{"compound": "Pt₃Ni₂O₈", "space_group": "C2/m", "method": "r2SCAN+U", "enthalpy of formation [eV/atom]": -0.83}
{"compound": "MnZr₅Sb₃", "space_group": "P-62m", "system": "121Sb Mössbauer resonance", "method": "DFT-r2SCAN", "site-averaged isomer shift δ_IS (rel. to InSb) [mm/s]": 1.94}
{"compound": "RuScH₃", "space_group": "Cmc2₁", "method": "DFT-r2SCAN", "enthalpy of formation [eV/atom]": -0.52}
{"compound": "Ag2Au2Zn7", "space_group": "Imm2", "method": "DFT-r2SCAN", "bulk resistivity times mean free path along the axis where the product is largest [×10⁻¹⁶ Ω m²]": 16.0}